At the SevenNet-l3i5+D3(BJ) (machine-learned potential) level, Nb₂Ta₂NaK₃O₁₂ (P4̄m2) (remark: doubtful: the cell and its end members may not have kept one structure) shows a ΔH_mix relative to K₂TaNbO₆ (Fm3̄m) and Na₂TaNbO₆ (Fm3̄m) of -0.194 meV/atom.